compound, symmetry, case, theory, remark, result
As substituting for Si at the Σ9 (221)[1-10] symmetric tilt grain boundary in fluorite CoSi2, -, area per solute atom of 1.27 nm², DFT-PBEsol, not checked against measurements, "Δ(2γ_int) per solute atom in the Rice-Wang model, solute at its most stable site on either fracture surface (negative = embrittling) -1.06 eV"
non-crystalline SiO2 with 4.1 surface OH groups per square nanometer, -, "full inhibitor layer of hexanethiol (bound by HexSH + OH* → C6H13S* + H2O), supercell area 1.45 nm², surface density 3.4 molecules per nm²", rev-vdW-DF2//r²SCAN+rVV10, r2SCAN+rVV10 missed its lab check on layers' densities and losses; one patch of a glass that a learned potential made; the full layer is unfavourable at 200 °C and 100 Pa; the slab has a lower form; this layer may not form, mean ΔE_rxn per molecule 0.19 eV; reaction energy for refilling the vacancy left by the most weakly bound molecule 0.27 eV
4-layer stack of InSe in AbbA BccB AbbA BccB stacking, -, "site order bottom to top, uppercase = anion, symmetric double-gate doping, Tel = 300 K, fixed ions", r²SCAN+rVV10, not checked against measurements, p_3/p_tot (layers numbered from the bottom) at hole doping p_tot = 1×10¹³ cm⁻² 0.34; p_4/p_tot (layers numbered from the bottom) at hole doping p_tot = 1×10¹³ cm⁻² 0.16; p_1/p_tot (layers numbered from the bottom) at hole doping p_tot = 0.3×10¹³ cm⁻² 0.15; p_2/p_tot (layers numbered from the bottom) at hole doping p_tot = 0.3×10¹³ cm⁻² 0.34; p_3/p_tot (layers numbered from the bottom) at hole doping p_tot = 0.3×10¹³ cm⁻² 0.35; p_4/p_tot (layers numbered from the bottom) at hole doping p_tot = 0.3×10¹³ cm⁻² 0.15
Pt2Al3, P-3m1, Al on Pt's site, PBEsol + dilute-defect thermodynamics with r²SCAN vibrations, not checked against measurements, "log10 ceq (per lattice site) at 400 °C, stoichiometric composition -12.1; log10 of the equilibrium defect concentration per lattice site at 400 °C with 0.2 at.% excess Al -2.7; log10 of the equilibrium defect concentration per lattice site at 400 °C with 0.2 at.% excess Pt -22.6"
ruthenium (Ru), P6_3/mmc, substitutional Al on the Ru site at the maximum of the generalized stacking fault energy (GSFE) curve for 1/3[-12-10] slip on the (10-10) plane, PBEsol on r²SCAN geometries, not checked against measurements, segregation energy at the site closest to the fault plane (negative = bound) -0.366 eV; segregation energy at the lowest-energy site near the fault (negative = bound) -0.593 eV
near-interface As dangling bond back-bonded to three Ga atoms in HfO2/GaAs(110), -, "1.2 Å into the GaAs from interface 2, the lower (110) face of GaAs against HfO2, total charge 0, reaction: As• + H2 → As-H + H", RPBE, "one path at one site in one model; the released atom ends up bonded, not free; not checked against measurements", "EIS − E(DB⁰) − E(H2, gas) 0.81 eV; apparent activation energy relative to the separated neutral dangling bond and gas-phase H2 1.46 eV; ΔEFS vs. DB⁰ + H2(g) 0.91 eV; reaction energy ΔEr with non-interacting reactants and non-interacting products 1.89 eV"
Sr-doped polar orthorhombic ZrO2 (Pca2₁) with Sr on 6.25% of cation sites and charge-compensating vacancies on 3.12% of O sites, -, "(001) film, +2% epitaxial strain, one Zr30Sr2O62 SQS supercell", DFT-PBEsol, not checked against measurements, direction-averaged clamped-strain static permittivity 29.8; static dielectric constant perpendicular to the film plane at constant strain 31.8; orientationally averaged ε∞ 5.35; static k value along the long a-axis at fixed strain 25.4; b-axis static k value at fixed strain 32.1; static dielectric constant parallel to the polarization axis c at constant strain 31.8
gaseous GaPhCl2, -, name: dichloro(phenyl)gallium, B2GP-PLYP-D3(BJ)//ωB97X-D3(BJ), not checked against measurements, IP_vert 9.68 eV; adiabatic ionisation potential (AIP) 9.37 eV; electron affinity at the fixed neutral geometry 0.19 eV; adiabatic electron affinity (EA_a) 1.23 eV; first VDE of the corresponding monoanion 2.43 eV
chlorine transfer from adsorbed SiCl3N(C(CH3)(NCH3))(CH3) to the Si-terminated (011) face of IrSi (axis order b < a < c) to form SiCl2N(C(CH3)(NCH3))(CH3)* + Cl*, -, -, harmonic transition-state theory on RPBE//rev-vdW-DF2, "a lower, chelated state may have been missed; DFT didn't follow the whole path; the reactant is unbound in this method, so this means little", "log10(k1/s⁻¹), forward step, T = 200 °C 5.9; log10(k1/s⁻¹), forward step, T = 300 °C 7.1; log10(k1/s⁻¹), forward step, T = 400 °C 7.9"
dangling bond of N3≡Ga• type near the SiO2 interface with both polar faces of GaN, -, "0.7 Å deep in GaN, interface 1, Ga-face (0001) GaN/SiO2", DFT-HSE06, one site in one model, "total spin magnetisation in charge state +1 0.00 Bohr magnetons; nearest-neighbour distance of the Ga atom (Ga–N), q = +1 1.851 Å; intrinsic atomic orbital (IAO) partial charge of Ga in charge state +1 0.98 e"
one Ag adatom on free-standing monolayer 1H-MoS2 with one Mo replaced by Re, -, at the relaxed adatom position, r²SCAN+rVV10, this method missed its lab check, magnitude of z relative to the sheet midplane 3.56 Å
dissociation of adsorbed HCOOH into adsorbed CHOH and O on Br-precovered Mo(110) (5.3 Br atoms per nm²), -, surface cell area 1.12 nm², harmonic transition-state theory on r²SCAN+rVV10//rev-vdW-DF2, "the same calculation in rev-vdW-DF2 missed its lab check on clean surfaces' barriers; the barrier may be too high, as the path starts above the reactants' lowest state; any barrier to entering the layer is left out", log10 of the unblocked reaction probability per gas-surface encounter at 300 °C (no blocking by the layer) 0.0
non-crystalline Al2O3 carrying 7.2 OH per nm² of surface, -, "N atom (bonded to 2 C and Si; one of 2 alike) of intact adsorbed SiH(NMe2)3, surface concentration Γ = 0.90 nm⁻²", HSE06 ΔSCF on r²SCAN+rVV10 geometries, "not checked against measurements; one small patch, and a learned potential made the glass; the surface is metastable, as it has a lower form", shift in nitrogen 1s binding energy from that of nitrogen bonded to 2 C and Si in tris(dimethylamino)silane vapour 0.67 eV
polar orthorhombic (Pca21) Hf0.5Zr0.5O2 with Eu on 6.25% of the cation sites and compensating vacancies on 1.56% of the O sites, -, "stress-free, one quasi-random Hf15Zr15Eu2O63 cell", DFT-r2SCAN, not checked against measurements, "Hill bulk modulus, BH 203 GPa; shear modulus (Voigt–Reuss–Hill average) 101 GPa"
"RuCp2 adsorbed on Si(100)-(2×1), with one Cl on each dimer atom", -, "coverage 0.85 per nm², intact", r²SCAN+rVV10, -, shortest adsorbate-surface Ru(ads)···Cl(surf) contact (non-bonded) 3.92 Å
"F_i defect in amorphous In-Ga-Zn oxide, cation ratio In:Ga:Zn = 5:1:6", -, "site occupied as fluoride at defect charge -1, F shared by two Zn cations 1.98 and 2.02 Å away, electron chemical potential at the CBM, ½F2 reference state", DD-PBE0, a learned potential made the glass; not checked against measurements; one site in one model, E^f (q = -1) -3.42 eV
[Zr(C3H2O4)(OH)2(H2O)4] in water, -, "dodecahedral, singlet, ligand bound by 2 carboxyl O; ligand, in any protonation state: malonate", ωB97M-V/SMD//B3LYP-D4 with 12 explicit outer waters, -, summed IAO partial charge of the outer waters 0.05 e
antiparallel bilayer SnSe2 sliding from AbC AcB to AbC BaC stacking, -, "biaxial strain ε = +4%, site order: bottom to top, uppercase = anion", HSE06-D3(BJ) on r²SCAN+rVV10 geometries, not checked against measurements, change in electrostatic potential difference across the slab (vacuum above minus vacuum below) -59.1 mV; magnitude of ΔP_2D/2 on switching (out-of-plane dipole per unit area) 0.262 pC/m
"InGaZnO4 (amorphous, quench rate = 270 K/ps)", -, "In atom (bonded to 5 O; to 6 O without the defect; 2.19 Å from the defect) at an O vacancy (charge +2; the missing O was bonded to 3 In and 1 Ga; nearest metals In at 2.2 Å, In at 2.3 Å, Ga at 2.3 Å, In at 2.7 Å and In at 3.4 Å)", DFT-r2SCAN, "such values missed their lab check, which had only other elements; a learned potential made the glass; the structure isn't a minimum in HSE06", ¹¹⁵In nuclear quadrupole coupling constant (C_Q) -96 MHz; EFG tensor asymmetry 0.22
"slab model of the orthorhombic Pca21 ZrO2 (101) surface (free-standing, 3 cation layers)", -, "c as the polar axis, unpassivated, surface polarity assigned as cleaved", HSE06 on r²SCAN+rVV10 geometries, not checked against measurements, ΔE_bulk of the parent phase relative to the m-phase (P21/c) 62.7 meV per cation
gallium nitride (GaN), P6_3mc, "V_N at the (0001) extrinsic stacking fault (ESF), charge state +1", PBEsol on r²SCAN geometries, not checked against measurements, "dopant segregation energy at the site closest to the fault plane, taken from the side of the polar fault with the lower dopant energy, negative values meaning segregation is favored 0.137 eV; minimum segregation energy over sites near the planar fault, for the side of the polar fault on which the defect has the lower energy, negative if bound to the fault 0.026 eV"
SiF4 adsorbed on bare anatase TiO2(101), -, "coverage 0.86 per nm², reacted: split into SiF3 (on O and Ti) and F (on Ti), 1 Si-F bond opened", ωB97M-V//r²SCAN+rVV10, not checked against measurements; other products may be lower, reactive adsorption energy relative to the gas-phase molecule (negative = exothermic) -1.28 eV
interstitial Pd in amorphous W2N, -, "atom relaxed after insertion at the largest voids, unweighted mean over sites", PBEsol on r²SCAN geometries, not checked against measurements; a learned potential made the glass, solution energy with respect to elemental bulk Pd 0.11 eV
amorphous 1:3:6 indium-gallium-zinc oxide, -, "O atom (neighbours Zn at 1.91 Å (which has 4 O), Zn at 1.92 Å (4 O), Zn at 2.02 Å (4 O), Zn at 2.16 Å (4 O); 2.51 Å from the defect) at an O vacancy holding two H (charge 0; as two H on metals; the missing O was bonded to 1 Ga and 3 Zn; nearest metals Ga at 1.9 Å, Zn at 2.0 Å, Zn at 2.0 Å, Zn at 2.3 Å and Ga at 3.4 Å)", DFT-r2SCAN, not checked against measurements; a learned potential made the glass; with the core hole its sign may differ, "O 1s XPS binding energy shift (initial-state approximation) referenced to the mean of all O sites in the defect-free film -0.40 eV; O 1s binding energy shift without final-state effects, relative to the same atom in the absence of the defect -0.31 eV"
gaseous InPhCl2, -, name: dichloro(phenyl)indium, binary-encounter-Bethe (BEB) theory on Hartree-Fock orbitals with an ωB97M-V threshold, not checked against measurements, electron-impact TICS at 10 eV 0.0866 Å²; electron-impact TICS at 12 eV 0.772 Å²; electron-impact TICS at 15 eV 3.13 Å²; electron-impact TICS at 20 eV 7.83 Å²; electron-impact TICS at 30 eV 14.4 Å²; electron-impact TICS at 50 eV 20.2 Å²
gas-phase dissociative electron attachment e⁻ + Nb(OEt)4 → Nb(OEt)3⁻ + OEt, -, -, B2GP-PLYP-D3(BJ)//ωB97X-D3(BJ), not checked against measurements; spin-contaminated; a structure keeps a stray imaginary mode, thermochemical reaction threshold ΔE(0 K) 4.03 eV
bond scission of adsorbed Nb(CH3)Cl2 that gives NbCl2* and CH3* on the Si-terminated (10-12) surface of NbSi2, -, -, harmonic transition-state theory on optB88-vdW//rev-vdW-DF2, the same calculation in rev-vdW-DF2 missed its lab check on barriers; the surface itself rearranges, "log10(k1/s⁻¹), forward step, T = 200 °C 5.8; log10(k1/s⁻¹), forward step, T = 300 °C 7.1; log10(k1/s⁻¹), forward step, T = 400 °C 8.0; log10(k_rev/s⁻¹) at 300 °C, per site at unit coverages 3.9"
bare bixbyite In2O3(111), -, "reaction HfCl4 → HfCl3* + Cl* (dissociative adsorption), 1.78 nm² surface cell", ωB97M-V//r²SCAN+rVV10, not checked against measurements; other bonds change too, "pre-reaction adsorption energy, negative when bound -2.93 eV; reaction energy from separated reactants to product -3.00 eV"
amorphous 2:1:1 indium-gallium-zinc oxide, -, "Zn atom (bonded to 5 O; to 4 O without the defect; 3.79 Å from the defect) at an O vacancy (charge 0; the missing O was bonded to 3 In and 1 Zn; nearest metals Zn at 1.7 Å, In at 2.1 Å, In at 2.1 Å, In at 2.6 Å and In at 3.5 Å)", DFT-r2SCAN, not checked against measurements; a learned potential made the glass; with the core hole its sign may differ, "Zn 1s XPS binding energy shift (initial-state approximation) referenced to the mean of all Zn sites in the defect-free film -0.11 eV; Zn 1s binding energy shift without final-state effects, relative to the same atom in the absence of the defect -0.27 eV"
Sn_P in single-layer phosphorene without substrate, -, -, rev-vdW-DF2, the same atoms are lower as another defect; such values missed their lab check, trap level Et − Ev (1+/0) -0.75 eV; trap depth Ec − Et (1+/0) 1.54 eV; absolute (+1/0) transition level (vacuum level = 0) -5.91 eV
coherent epitaxial Rh layer on clean TaC(100), -, θ = 3 ML, r²SCAN+rVV10, -, "electron work function 4.34 eV; shortest adlayer–C(substrate) interatomic distance, first adlayer 1.97 Å; first-layer Bader charge per atom -0.16 e; magnitude of the topmost atomic layer's Hirshfeld magnetic moment per atom (spin only) 0.00 Bohr magnetons; Ed − EF of the surface layer -1.84 eV"
Al(iPr)3 adsorbed on bare Cu(111), -, "intact molecule, surface coverage 0.67 nm^-2", r²SCAN+rVV10, -, "E_def,surf 0.28 eV; adsorbate deformation energy 1.81 eV; E_int between the deformed adsorbate and surface -3.63 eV; nonlocal dispersion contribution to the adsorption energy -0.92 eV"